Calculated properties

Q: What does DD-PBE0 on HSE06 geometries give for manganese on the silicon site in sinoite (Si2N2O) (charge -2, spin 5/2, about C1 symmetry, nucleus: Si with 1 O at 1.64 Å and 3 N at 1.64 to 1.75 Å, 3.0 Å from the atom with the most spin)?
A: The ∫(ρ↑ − ρ↓) dV over the atom's Voronoi cell is 0.011 electrons.